DFT results

At the DD-RSH-CAM level, Ce on C's site in Si2CN4 (space group Aea2) (remark: this charge state isn't settled) shows a distance between Ce and its nearest neighbor N in the 0 charge state of 1.90 angstrom, a cerium displacement from the lattice site in the 0 charge state of 1.53 angstrom, a distance between Ce and its nearest neighbor N in the -1 charge state of 2.04 angstrom, a cerium displacement from the lattice site in the -1 charge state of 1.71 angstrom, a distance between Ce and its nearest neighbor N in the -2 charge state of 2.09 angstrom and a cerium displacement from the lattice site in the -2 charge state of 1.78 angstrom.